Simulation summary

CuHg2AlTe4 in I-4, temperature: 900, bands: hse06, carriers: holes, doping: 19
functional: AMSET without the carriers' screening of phonons (r2SCAN's bands fitted to HSE06's, with spin-orbit coupling)
mobility of holes at 900 K by AMSET: 21 cm²/(V s)
mobility of holes at 900 K by AMSET along the second-best axis: 20 cm²/(V s)
share of polar phonons in the pure crystal's scattering of holes at 900 K: 94 %
rate at which polar phonons scatter holes in the pure crystal at 900 K: 144.5 per ps
mobility with 10¹⁹ holes per cm³ at 900 K by AMSET: 20 cm²/(V s)
conductivity with 10¹⁹ holes per cm³ at 900 K by AMSET: 32 S/cm